{"formula": "titanium nitride TiN", "case": "(110) surface, 7.4 Å film", "xc": "PBE", "remark": "doubtful: it includes the strain energy of another functional's geometry", "surface energy [J/m^2]": 2.72}